compound & symmetry & case & theory & remark & result & experiment \\
\hline
tetragonal Sr$_2$CaZn$_3$ & P4/mmm & - & OFR2 & - & density of states within about 0.2 eV of the Fermi level 0.732 states/eV per atom & - \\
rhombohedral InAl$_5$N$_4$As$_2$ & R3 & (0001) plane strained biaxially by +1.6% & vdW-DF3-opt2 & - & volume 16.3 Å³ per atom & - \\
tetragonal Ta$_5$NbC$_4$ & P4/m & 6 GPa & PBEsol+DMFT & - & largest lasting moment of a d shell in the paramagnet 0.081 μB; largest instantaneous moment of a d shell 1.661 μB; mass enhancement of the quasiparticles 1.018 & - \\
rhombohedral SrZnC$_2$O$_6$ & R-3 & (10-10) plane strained biaxially by +1.5% & r2SCAN & without LO-TO splitting & top optical phonon 1417 cm⁻¹ & - \\
wurtzite BeO & P63mc & - & HSE06 & - & calculated band gap 9.57 eV & band gap 10.6 eV \\
orthorhombic InAl$_2$Sb$_3$ & Imm2 & - & HSE06 & - & calculated smallest direct gap 1.553 eV & - \\
rhombohedral HfSi$_5$C$_6$ & R3 & (0001) plane strained biaxially by +3% & r²SCAN+D3(BJ) & - & calculated band gap 1.52 eV & - \\
cubic CaYRh$_2$ & Fm-3m & constrained to the CaYPt$_2$ lattice & LDA & - & density of states within about 0.2 eV of the Fermi level 0.369 states/eV per atom; mean Fermi velocity 7.621 10⁵ m/s & - \\
tetragonal Cs$_2$AgCl$_7$ & I4/mmm & - & r²SCAN+D4 & - & volume 30.6 Å³ per atom & - \\
TiNbMoZn & P4mm & -2% uniaxial strain along [001] & PBEsol & without LO-TO splitting & top optical phonon 284 cm⁻¹ & - \\
orthorhombic B$_3$P$_2$Sb & Imm2 & 4 GPa & AM05 & - & volume 13.3 Å³ per atom & - \\
orthorhombic MgZnSSe & Pmm2 & - & LDA & - & volume 21.8 Å³ per atom & - \\